Simulation summary

r²SCAN run on BN (space group F-43m), Ti substituting for B at an intrinsic stacking fault (ISF) on (111), in the q = +1 charge state finished: Bader charge of Ti at the site nearest the fault plane = 2.01 e, nearest-neighbour distance of Ti at the site closest to the fault plane = 1.815 Å, Bader charge on Ti in the bulk-like region far from the fault = 1.98 e, nearest-neighbor distance of Ti far from the fault = 1.808 Å
r²SCAN+rVV10 run on bare (110) face of tungsten, HfCl4 adsorbed on a full inhibitor layer of 1-hexyne (bound by BuCCH → C6H9* + ½ H2; 5.4 per nm²), less one molecule per cell,, 1.48 nm² supercell finished: d_min(Hf_molecule–H_inhibitor) = 3.44 Å, z(Hf, precursor) − z(top heavy atom, undisturbed layer) = 2.1 Å, net charge of the adsorbed molecule by Bader charge analysis = 0.01 e
RPBE//rev-vdW-DF2 run on dissociation of adsorbed SiH2I2 into adsorbed SiHI2 and H on the Co/Si-terminated CoSi(100) surface (remark: not checked against measurements; an adsorbate has partly split) finished: reaction energy E_rxn, non-interacting separate adsorbates = -0.15 eV
r²SCAN run on amorphous multicomponent oxide with In, Ga and Zn cations in a mole ratio of 1:2:1, O atom (bonded to 1 In, 1 Ga and 2 Zn; 3.40 Å from the defect) at an O vacancy holding one H (charge +1; as H on metal; the missing O was bonded to 1 In, 2 Ga and 1 Zn; nearest metals Zn at 1.9 Å, In at 2.0 Å, Ga at 2.4 Å, Ga at 2.9 Å and Ga at 3.2 Å) (remark: such values missed their lab check; a learned potential made the glass; includes a lasting rearrangement of the glass) finished: ¹⁷O quadrupole coupling C_Q (eQV_zz/h) = 3.34 MHz, quadrupolar asymmetry = 0.07
RPBE//rev-vdW-DF2 run on the reaction Rh(C2H4)2(Cp)* → Rh(C2H4)2* + (Cp)* on Al/Rh-terminated RhAl(110) (remark: the saddle is mainly another motion than the bond's breaking) finished: apparent activation energy relative to the gas-phase reactant = 1.72 eV
r²SCAN on r²SCAN+rVV10 geometries run on bare MgO(100), surface Mg atom (bonded to 5 O, and to O of the adsorbate; 0.1 Å above the adsorbate-free surface's top heavy atom; one of 2 alike) beside intact adsorbed MoO2Cl2, coverage 0.71 per nm² (remark: a bond of the surface opens) finished: Q_Bader of Mg (ground state) = 1.68 e, atoms-in-molecules (AIM) charge on Mg with the core vacancy present and its charge counted = 2.29 e
LAK on r²SCAN geometries run on amorphous multicomponent oxide with In, Ga and Zn cations in a mole ratio of 4:2:3, In atom (bonded to 5 O at 2.03 to 2.31 Å), sample 4, generated by quenching, no defect introduced (remark: such values missed their lab check, which had only other elements; a learned potential made the glass) finished: C_Q (e²qQ/h) of ¹¹⁵In = 234 MHz
PBE0-D3(BJ)/SMD//B3LYP-D4 run on H3O⁺-mediated Si–N bond hydrolysis in Si(NH2)3–N(CH3)SiH3 (SiCN cluster model) in aqueous solution, 3 additional explicit water molecules, 1 M etchant, associative mechanism (remark: this method missed its lab check) finished: Gibbs energy of the seventh transition state relative to the separated reactants (Si-N breaks, 25 °C) = -53.0 kJ/mol, ΔGPC relative to isolated reactants (T = 25 °C) = -137.8 kJ mol⁻¹
RPBE//r²SCAN+rVV10 run on hydroxylated alpha-Al2O3 (0001) surface with 15.3 bridging OH groups per square nanometre, reaction O-AlMe2* + H2O2 → O-AlMe(OMe)* + H2O (oxidant's insertion; following O-H* + AlMe3 → O-AlMe2* + CH4; the grafted Al is bonded to one O and one OH of the surface), 1.37 nm² surface cell (remark: not checked against measurements) finished: adsorption energy before reaction (negative if bound) = 0.07 eV, reaction energy after desorption of the gaseous product, relative to the separated reactants = -3.63 eV, ΔE_rxn from the separated reactants to the separated products, at the most favourable site found = -3.84 eV, reaction energy ΔE, separated reactants → adsorbed products (before desorption) = -3.93 eV, desorption energy of the gas-phase product = 0.30 eV
DD-r²SCAN run on low quartz (SiO2), phosphorus-for-oxygen substitution, μ_tot(q = +4) = 1 μB, μ_tot(q = +3) = 0 μB, q = +3 in a metastable atomic configuration (remark: it has rearranged away from the named sites; one charge is never the lowest (negative U); a lower electronic state was found; an unsure charge correction; such values missed their lab check) finished: vertical emission energy for radiative electron capture at charge state +4 = 4.34 eV, Franck-Condon photoionization energy for electron release from charge +3 = 6.79 eV, vertical emission energy for recombination of a valence band hole with the defect in charge state +3 = 3.79 eV, vertical photoionization energy for hole emission from charge state +4 = 6.24 eV
rev-vdW-DF2 run on reaction 1/2 [RhCl(PF3)2]2(g) + 1/6 (CH3)2NNH2(g) → Rh(s) + 2 PF3(g) + 1/3 HCN(g) + HCl(g) (remark: this method missed its lab check, putting depositions too far uphill) finished: reaction energy without zero-point or thermal corrections = 1.56 eV, free energy change of the reaction at 200 °C, 1 bar of each gas = -0.69 eV, free energy change of the reaction at 300 °C, 1 bar of each gas = -1.10 eV, free energy change of the reaction at 400 °C, 1 bar of each gas = -1.50 eV
r²SCAN+rVV10//rev-vdW-DF2 run on Cl atom transfer from adsorbed SiClI3 to the Si-terminated CoSi2(111) surface, leaving SiI3* (remark: the same calculation in rev-vdW-DF2 missed its lab check) finished: transition-state energy relative to the adsorbed reactant = 1.05 eV, apparent activation energy relative to the gas-phase reactant = 0.36 eV
PBEsol run on isolated Co adatom on Mo(110) whose top layer contains W at a fraction of 1/4 (remark: not checked against measurements; functionals disagree on its spin; the added element's arrangement is assumed) finished: adatom migration barrier for hopping in the most favourable direction = 0.646 eV
HSE06-D3(BJ)//r²SCAN+rVV10 run on amorphous HfO2 with 6.7 OH per nm², reaction [C6H6N]* + Hf(MeCp)2Me2 → Me* + [C6H6N]Hf(MeCp)2Me (Hf(MeCp)2Me2 = dimethylbis(methylcyclopentadienyl)hafnium) at a full inhibitor layer of aniline (bound by aniline + OH* → C6H6N* + H2O; 4.2 per nm²), 1.19 nm² cell (remark: not checked against measurements; a higher saddle may lie on the way; crowded by its periodic images; from a constrained structure, not a true saddle; one patch of a glass that a learned potential made) finished: energy barrier with respect to the adsorbed state = 2.28 eV
rev-vdW-DF2//r²SCAN+rVV10 run on amorphous Si3N4 with surface densities of 4.3 NH2 and 4.3 NH per nm², reaction N-H* + HfCp2Cl2 → N-Hf(C5H5)2Cl* + HCl (HfCp2Cl2 = dichlorobis(cyclopentadienyl)hafnium) at a full inhibitor layer of acetylacetone (enol) (bound by Hacac + NH2* → C5H7O2* + NH3; 3.4 per nm²), less one molecule per cell,, 1.16 nm² supercell (remark: not checked against measurements; its edge-sharing tetrahedra may be unusually reactive; one patch of a glass that a learned potential made; the slab has a lower form) finished: overall energy change of reaction from isolated reactants to isolated products = 2.24 eV
r²SCAN run on an O vacancy with added 2 H near the interface of amorphous SiO2 on amorphous InGaZnO4, 2.2 Å into the amorphous InGaZnO4 from interface 1 (remark: one site in one model; shallow levels aren't counted; the passivant doesn't stay bonded at the defect; includes a wider rearrangement of the stack) finished: lowest-formation-energy charge state across the whole amorphous InGaZnO4 band gap = 4 e